DFT results

## silver [Fm-3m, cubic], Ag-site Cu at the (111) ISF, bulk site taken as the zero of energy
PBEsol on rescaled r²SCAN geometries (VASP) results
remark: not checked against measurements
E<sub>site</sub> at d = 1.2 Å from the fault center (hexagonal layer): 0.006 eV
site energy at 3.6 Å from the fault center (cubic stacking): 0.003 eV
site energy at 5.9 Å from the fault center (cubic stacking): 0.000 eV